First-principles data

ScAlO3 perovskite [Pnma], (100) surface, 7.8 Å film
functional: r²SCAN+D3(BJ)
electron affinity (EA): 3.0 eV